crystal	case	theory	remark	ground-state q_Bader(Ru) [e]	Bader charge of Ru with the core hole (hole charge included) [e]
(0001) surface of ruthenium with every fcc hollow occupied by one hydrogen atom	surface Ru atom (bonded to 2 H and 9 Ru; level with the adsorbate-free surface's top heavy atom) beside reacted Hf(OEt)4 (turned into C8H21HfO4 (with H from the slab, on Ru)), adsorbate coverage of 0.63 per nm²	r2SCAN on r2SCAN+rVV10 geometries	other products may be lower	0.16	-0.14